First-principles data

[binary-encounter-Bethe (BEB) theory on G0W0 levels//ωB97X-D3(BJ)] gaseous GaCl2(OSiMe3), name: dichloro(trimethylsiloxo)gallium (remark: not checked against measurements): E(σ_max) for electron-impact ionization = 74 eV
[binary-encounter-Bethe (BEB) theory on G0W0 levels//ωB97X-D3(BJ)] gaseous BMe2Ph, name: dimethyl(phenyl)borane (remark: not checked against measurements): E(σ_max) for electron-impact ionization = 71 eV
[binary-encounter-Bethe (BEB) theory on G0W0 levels//ωB97X-D3(BJ)] gaseous BCl3(AsH3), name: (arsine)trichloroboron (remark: not checked against measurements): E(σ_max) for electron-impact ionization = 65 eV
[binary-encounter-Bethe (BEB) theory on G0W0 levels//ωB97X-D3(BJ)] gaseous GaCl2(OSiH3), name: dichloro(siloxo)gallium (remark: not checked against measurements): E(σ_max) for electron-impact ionization = 74 eV
[binary-encounter-Bethe (BEB) theory on G0W0 levels//ωB97X-D3(BJ)] gaseous AlCl2, name: aluminium dichloride (remark: not checked against measurements): E(σ_max) for electron-impact ionization = 63 eV
[binary-encounter-Bethe (BEB) theory on G0W0 levels//ωB97X-D3(BJ)] gaseous CHCl3, name: trichloromethane (remark: not checked against measurements): E(σ_max) for electron-impact ionization = 70 eV
[binary-encounter-Bethe (BEB) theory on G0W0 levels//ωB97X-D3(BJ)] gaseous Mg(OH)(acac), name: (acetylacetonato)(hydroxo)magnesium (remark: not checked against measurements): E(σ_max) for electron-impact ionization = 80 eV
[binary-encounter-Bethe (BEB) theory on G0W0 levels//ωB97X-D3(BJ)] gaseous SiMe3F, name: fluorotrimethylsilane (remark: not checked against measurements): E(σ_max) for electron-impact ionization = 78 eV
[binary-encounter-Bethe (BEB) theory on G0W0 levels//ωB97X-D3(BJ)] gaseous SbO2Cl, name: chlorodioxoantimony (remark: not checked against measurements): E(σ_max) for electron-impact ionization = 79 eV
[binary-encounter-Bethe (BEB) theory on Hartree-Fock orbitals with an ωB97M-V threshold] gaseous S(OH)(OtBu), name: (tert-butoxo)(hydroxo)sulfur (remark: not checked against measurements): E(σ_max) for electron-impact ionization = 80 eV
[binary-encounter-Bethe (BEB) theory on G0W0 levels//ωB97X-D3(BJ)] gaseous Ga(OMe), name: methoxogallium (remark: not checked against measurements): E(σ_max) for electron-impact ionization = 79 eV
[binary-encounter-Bethe (BEB) theory on G0W0 levels//ωB97X-D3(BJ)] gaseous SnH2(iPr), name: dihydrido(isopropyl)tin (remark: not checked against measurements): E(σ_max) for electron-impact ionization = 63 eV
[binary-encounter-Bethe (BEB) theory on G0W0 levels//ωB97X-D3(BJ)] gaseous SnH2(NH2), name: amidodihydridotin (remark: not checked against measurements): E(σ_max) for electron-impact ionization = 60 eV
[binary-encounter-Bethe (BEB) theory on G0W0 levels//ωB97X-D3(BJ)] gaseous CdMe, name: methylcadmium (remark: not checked against measurements): E(σ_max) for electron-impact ionization = 70 eV
[binary-encounter-Bethe (BEB) theory on G0W0 levels//ωB97X-D3(BJ)] gaseous GeF(NH2)2, name: diamidofluorogermanium (remark: not checked against measurements): E(σ_max) for electron-impact ionization = 80 eV
[binary-encounter-Bethe (BEB) theory on G0W0 levels//ωB97X-D3(BJ)] gaseous ZnMe(O2CH), name: (formato)(methyl)zinc (remark: not checked against measurements): E(σ_max) for electron-impact ionization = 95 eV
[binary-encounter-Bethe (BEB) theory on Hartree-Fock orbitals with an ωB97M-V threshold] gaseous GaMe2(iPr-amd), name: (N,N'-diisopropylacetamidinato)dimethylgallium (remark: not checked against measurements): E(σ_max) for electron-impact ionization = 76 eV
[binary-encounter-Bethe (BEB) theory on Hartree-Fock orbitals with an ωB97M-V threshold] gaseous InCl2(hmds), name: (bis(trimethylsilyl)amido)dichloroindium (remark: not checked against measurements): E(σ_max) for electron-impact ionization = 74 eV
[binary-encounter-Bethe (BEB) theory on G0W0 levels//ωB97X-D3(BJ)] gaseous GeH2(NMe2), name: (dimethylamido)dihydridogermanium (remark: not checked against measurements): E(σ_max) for electron-impact ionization = 67 eV
[binary-encounter-Bethe (BEB) theory on G0W0 levels//ωB97X-D3(BJ)] gaseous GaCl3(C2H4), name: trichloro(ethylene)gallium (remark: not checked against measurements): E(σ_max) for electron-impact ionization = 72 eV
[binary-encounter-Bethe (BEB) theory on G0W0 levels//ωB97X-D3(BJ)] gaseous SnCl3(NEt2), name: trichloro(diethylamido)tin (remark: not checked against measurements): E(σ_max) for electron-impact ionization = 70 eV
[binary-encounter-Bethe (BEB) theory on G0W0 levels//ωB97X-D3(BJ)] gaseous NI2, name: nitrogen diiodide (remark: not checked against measurements): E(σ_max) for electron-impact ionization = 58 eV
[binary-encounter-Bethe (BEB) theory on Hartree-Fock orbitals with an ωB97M-V threshold] gaseous AlCl2(hmds), name: (bis(trimethylsilyl)amido)dichloroaluminium (remark: not checked against measurements): E(σ_max) for electron-impact ionization = 72 eV
[binary-encounter-Bethe (BEB) theory on G0W0 levels//ωB97X-D3(BJ)] gaseous GaMe(OH), name: hydroxo(methyl)gallium (remark: not checked against measurements): E(σ_max) for electron-impact ionization = 78 eV